CoAgO2 [P63/mmc], 300 K / r²SCAN+U / phonon frequency at 50% of cumulative κ_lat (grain size 100 nm): 176 cm-1 / phonon frequency at 90% of cumulative κ_lat (grain size 100 nm): 344 cm-1
TaAgF6 [P-31c], n-type carriers / HSE06+SOC (remark: The electrons are so heavy that they may hop rather than move in bands, which the calculation assumes) / thermopower at 300 K for a doping level of 1e+18 cm⁻³: -738 uV/K / thermopower at 300 K for a doping level of 1e+19 cm⁻³: -540 uV/K / thermopower at 300 K for a doping level of 1e+20 cm⁻³: -342 uV/K / thermopower at 300 K for a doping level of 1e+21 cm⁻³: -148 uV/K
BaTa2O11As2 [R-3m], n-type carriers / HSE06+SOC / thermopower at 900 K for a doping level of 1e+18 cm⁻³: -636 uV/K / thermopower at 900 K for a doping level of 1e+19 cm⁻³: -438 uV/K / thermopower at 900 K for a doping level of 1e+20 cm⁻³: -247 uV/K / thermopower at 900 K for a doping level of 1e+21 cm⁻³: -132 uV/K
RbCO2N5 [Cc] / DFT (r2SCAN) / refractive index with the optical electric field at polar angle 28° from the z-axis and azimuthal angle 180° from the x-axis: 1.491 / index of refraction for b-polarized light: 1.571 / refractive index with the optical electric field at polar angle 62° from the z-axis and azimuthal angle 0° from the x-axis: 1.599
Fe3Si2O8 [P21/c] / r²SCAN+U / Fe root mean square displacement (1D RMSD) at 0 K: 0.040 angstrom / Si root mean square displacement (1D RMSD) at 0 K: 0.041 angstrom / O root mean square displacement (1D RMSD) at 0 K: 0.054 angstrom
AlAsO4 [I-4] / DFT (r2SCAN) / u_rms,∥c(Al, 298 K): 0.100 angstrom / 298 K rms displacement ⟨u_⊥c²⟩^(1/2) of aluminum atoms: 0.100 angstrom / u_rms,∥c(As, 298 K): 0.098 angstrom / 298 K rms displacement ⟨u_⊥c²⟩^(1/2) of arsenic atoms: 0.096 angstrom / u_rms,∥c(O, 298 K): 0.139 angstrom / 298 K rms displacement ⟨u_⊥c²⟩^(1/2) of oxygen atoms: 0.122 angstrom
Ta3SbP6O24 [R3], hole carriers / r²SCAN+SOC (remark: The holes are so heavy that they may hop rather than move in bands, which the calculation assumes) / maximum S²σ/τ at 300 K: 3.4 ×10¹⁰ W/(m K² s) / maximum S²σ/τ at 600 K: 2.0 ×10¹⁰ W/(m K² s) / maximum S²σ/τ at 900 K: 1.3 ×10¹⁰ W/(m K² s)
Cr4MnMgSe8 [F-43m] / r²SCAN and HSE06 / maximum TSM electromechanical coupling k²: 0.3 % / maximum effective transverse piezoelectric stress constant of a clamped thin film: 0.10 C/m2 / (e_31,f²/ε)_max: 0.11 GPa
CaTiN2 [Pmmn] / DFT (r2SCAN) / percent a-axis strain at 1% volumetric strain: 0.81 / per cent change in b-axis length for a unit-cell volume change of 1 per cent: -0.13 / % change in c per 1% change in cell volume: 0.32
LiMoO2(PO4) [P21/c] / DFT (r2SCAN) / highest infrared-active longitudinal optical mode frequency: 1143 cm-1
NdNaO2 [I41/amd] / DFT (r2SCAN) / average phonon frequency of the Na atoms: 188 cm-1 / average phonon frequency of the Nd atoms: 145 cm-1 / average phonon frequency of the O atoms: 347 cm-1
Cu2MnSiSe4 [Pmn21] / DFT (r2SCAN) / constant-volume specific heat capacity at 298 K: 0.353 J g⁻¹ K⁻¹